Formula; Symmetry; Functional; abs. cross section per particle volume (small sphere in water, 400–700 nm) [μm²/μm³]; abs. cross section per particle volume (small sphere in water, 700–1350 nm) [μm²/μm³]
Mg2RuSc; No. 99; DFT (r2SCAN); 16; 7.1